Calculated properties

Ag substituted at the Ni position in non-crystalline Ni60Nb40, unweighted average over sites; PBEsol on r2SCAN geometries (remark: the same calculation in r2SCAN missed its lab check; a learned potential made the glass; only 1 site gave a value; sites were chosen for an easy hop of the host's atom); vacancy-hop activation energy relative to Ni self-diffusion (migration barrier difference minus binding energy) -0.48 eV